Calculations on SrTiO3 in the perovskite structure with 2 Na and 2 Ta substituting for Sr and Ti, respectively, per 8 f.u. (one quasi-random cell, stress-free, space group Cm, pseudocubic axes a ≤ b ≤ c, single domain at 0 K and fixed strain) with r2SCAN+rVV10 with PBEsol's Born charges and ε∞ (remark: this method missed its lab check; the field probably drives it into or near another form; the cell is polar, so this may be a frozen ferroelectric's response; omits the quantum motion that keeps real SrTiO3 non-polar) yield a large-signal εr (E ∥ c, ±1 MV/cm) of 187, an electric polarisation induced by a 1 MV/cm field in the less polarisable sense of the c axis of 7.37 μC cm⁻² and a dielectric energy density at 1 MV/cm along the stiffer of the ±c directions of 3.42 J/cm³.
Calculations on InP (F-43m) with B replacing 3.12% of the In atoms (6.1×10²⁰ cm⁻³) (periodic impurity array (q = 0), undoped r2SCAN+rVV10 latt. params., w/o SOC) with LAK on r2SCAN geometries (remark: not checked against measurements) yield a doping-induced valence band edge shift (aligned at the host cores) of 0.005 eV, a spectral weight retained by the valence band edge of 95 %, a B contribution to the valence band maximum of 0.3 %, a CBM shift upon doping, with host-core alignment of -0.201 eV, a band-unfolding weight of the CBM state of 82 % and a B character of the CBM of 3.3 %.
With r2SCAN+rVV10, we obtain for a gain peak (mostly the antisymmetric C-H stretch of CH3 bonded to O) in the infrared difference spectrum (after less before, reacting groups only, field normal to the surface, 20 cm-1 line width) of the step O-H* + Hf(MeCp)2Me(OMe) → O-Hf(MeCp)Me(OMe)* + MeCpH on hydroxylated (101) face of α-cristobalite SiO2 with 4.9 OH nm⁻² present as single silanols (A_cell = 1.6 nm²) (remark: not checked against measurements; the product may have lower forms) a height-matched single-line IR intensity gained per simulation cell of 22 km/mol.
Calculations on the reaction RuCp2(g) + CH3OH(g) → Ru(s) + 2 CpH(g) + HCHO(g) with rev-vdW-DF2 (remark: this method missed its lab check, putting depositions too far uphill) yield a reaction free energy ΔG(T = 200 °C, pi = 1 bar for each gas) of 0.18 eV, a reaction free energy ΔG(T = 300 °C, pi = 1 bar for each gas) of -0.01 eV and a reaction free energy ΔG(T = 400 °C, pi = 1 bar for each gas) of -0.19 eV.
With DFT-HSE06, we obtain for As on Ga's site next to a vacancy of Ga in zinc-blende GaAs (F-43m) (charge 0, spin 1/2, about C1 symmetry, nucleus: Ga with 4 As at 2.43 to 2.52 Å, 2.43 Å from the atom with the most spin) (remark: probably depends on the cell's size; the isotropic part lacks core polarization) a ⁶⁹Ga principal hyperfine coupling constant (smallest in magnitude) of -38.9 MHz, a gallium-69 hyperfine parameter along the principal axis of second-strongest coupling of -53.1 MHz and a largest-magnitude principal value of the ⁶⁹Ga hyperfine tensor of -56.4 MHz.
Calculations on SiH3(NMe2) adsorbed on β-Si3N4(10-10) with 4.5 NH2 and 4.5 NH per nm² (molecular adsorbate, areal density 0.76 nm⁻²) with r2SCAN+rVV10 (remark: not checked against measurements) yield an adsorption energy (negative if bound) of -0.53 eV.
Calculations on AlInSe2Te monolayer (α-In2Se3 type, Se-Al-Te-In-Se bottom to top) (energy zero: polar form, fourfold metal down, structure: polarization reversed, lattice relaxed for this structure) with DFT-PBEsol (remark: not checked against measurements; rough, as the gap is nearly or fully closed; the gap closes away from the polar form, so it's sensitive to the k-mesh; the polar form is unstable) yield an energy difference ΔE with respect to the polar phase of -167.66 meV per 5-atom cell.
With r2SCAN+rVV10, we obtain for the reaction Ti-O + H2 → Ti-H + H-O of one molecule with one Ti-O bond in SrTiO3 (amorphous) (at one 1.98 Å bond picked for a low transition state, with the attacked Ti bonded to 5 O, and the leaving O to 3 Ti and 1 Sr at angles of 96°, 107° and 156° to the bond, before the molecule comes) (remark: a learned potential made the glass) a Bader effective charge of the Ti being attacked of 2.22 e and a Bader charge of the leaving oxygen of -1.32 e.